First-principles data

| crystal | symmetry | functional | result |
|---|---|---|---|
| CdSnAsP | R3m | r2SCAN+rVV10 | colour CIELAB (L*) 64; colour CIELAB (a*) 3; colour CIELAB (b*) -2; colour CIELAB (C*) 3 |
| Al₃GaCu₄Y₂ | #115 | r2SCAN meta-GGA | wavelength (dip in reflectance) 530 nm; reflectance (dip in reflectance) 35 % |
| lanthanum yttriate | #73 | HSE06 hybrid DFT | theoretical band gap 5.23 eV |
| Ir₉Y₂B₆ | #191 | r2SCAN meta-GGA | field gradient Vzz (Y) 7.62 ×10²¹ V/m²; field gradient's asymmetry (Y) 0.00 |